First-principles data

orthorhombic YCoSn (space group Pnma), (100)-oriented surface, 14.4 Å thick by r²SCAN+rVV10 -> surface energy γ 1.7 J/m^2
Hf5Zn (space group Cmmm), (010) surface, 19.4 Å film by PET-OMat-S (machine-learned potential) -> surface energy γ 1.7 J/m^2
rhombohedral PrAlH<sub>6</sub> (space group R-3m), (11-20)-oriented surface, 6.3 Å thick by PBEsol -> surface energy γ 0.6 J/m^2
rhombohedral Cr<sub>2</sub>GaC (chromium gallium carbide) (space group R3m), (11-20)-oriented surface, 8.5 Å thick by PET-OMat-S (machine-learned potential) -> surface energy γ 2.3 J/m^2
monoclinic Rh<sub>2</sub>Pt<sub>5</sub> (space group C2/m), (001)-oriented surface, 18.2 Å thick by PBEsol -> surface energy γ 2.5 J/m^2
orthorhombic MgZnO<sub>2</sub> (space group Pmc2<sub>1</sub>), (010)-oriented surface, 16.8 Å thick by rigid-ion Morse (force field) -> surface energy γ 1.2 J/m^2
hexagonal YCuSi (space group P6<sub>3</sub>/mmc), (11-20)-oriented surface, 10.2 Å thick by LDA (remark: doubtful: it includes the strain energy of another functional's geometry) -> surface energy γ 1.8 J/m^2
cubic Cs<sub>2</sub>GeBr<sub>6</sub> (space group Fm-3m), (110)-oriented surface, 15.1 Å thick by vdW-DF3-opt1 (remark: doubtful: it includes the strain energy of another functional's geometry) -> surface energy γ 0.2 J/m^2